First-principles data

(10-10)-oriented ScRh4Ga3 surface (R-3m), 3.7 Å slab by DFT-PBEsol → γ_surf 2.0 J/m²
HfTiNbSi6 (Imm2), (110) surface, 6.9 Å film by DFT-HSE06 (remark: doubtful: it includes the strain energy of another functional's geometry) → γ_surf 1.6 J/m²
(100)-oriented ScFe4As2 surface (P42/mnm), 6.9 Å slab by DFT-PBEsol → γ_surf 2.0 J/m²
(100)-oriented Y3PSb2 surface (I4/mmm), 8.4 Å slab by DFT-r2SCAN → γ_surf 1.1 J/m²
(100)-oriented KNOF2 surface (Pnma), 13.8 Å slab by DFT-r2SCAN → γ_surf 0.2 J/m²
(110)-oriented PbClBr surface (Pnma), 5.9 Å slab by BLYP (remark: doubtful: it includes the strain energy of another functional's geometry) → γ_surf 0.0 J/m²
(010)-oriented TaNb2Mo3 surface (Cmmm), 9.2 Å slab by HISS+SOC (remark: doubtful: it includes the strain energy of another functional's geometry) → γ_surf 2.8 J/m²
(100)-oriented FrNaH2 surface (P4/nmm), 4.5 Å slab by DFT-PBEsol → γ_surf 0.2 J/m²
TiRh4Al5 (P4/mmm), (110) surface, 6.3 Å film by DFT-r2SCAN → γ_surf 2.0 J/m²
(11-20)-oriented AgAsO3 surface (R-3), 9.8 Å slab by HISS (remark: doubtful: it includes the strain energy of another functional's geometry) → γ_surf 0.4 J/m²
(001)-oriented Hf3N4 surface (C2/m), 5.4 Å slab by DFT-PBEsol → γ_surf 1.5 J/m²
(001)-oriented VB surface (Pnma), 8.5 Å slab by PET-OMat-S (machine-learned potential) → γ_surf 3.8 J/m²
(101)-oriented Nb2Ru3Al surface (P4/mmm), 11.7 Å slab by DFT-HSE06 (remark: doubtful: it includes the strain energy of another functional's geometry) → γ_surf 2.8 J/m²
(100)-oriented CoPt2Cu4 surface (Immm), 6.7 Å slab by DFT-PBEsol → γ_surf 2.1 J/m²
Ag2ZnF5 (Cmcm), (010) surface, 10.8 Å film by SevenNet-0 (machine-learned potential) → γ_surf 0.2 J/m²
In2GaNSb2 (P3m1), (11-20) surface, 10.3 Å film by DFT-PBEsol → γ_surf 0.2 J/m²